DFT results

Crystal; System; Theory; Remark; Adsorbed-product state energy with respect to the isolated reactants [eV]
hydroxylated monoclinic HfO2(-111), with 2.3 terminal OH and 2.3 bridging OH per nm²; reaction O-H* + Ru(tmm)(CO)3 → O-Ru(CO)3(tmm·H)* (Ru(tmm)(CO)3 = tricarbonyl(trimethylenemethane)ruthenium), 1.31 nm² cell; ωB97M-V//r²SCAN+rVV10; "not checked against measurements; includes a surface proton's move; the reference surface relaxed to a lower form; the surface rearranged as it relaxed"; -0.56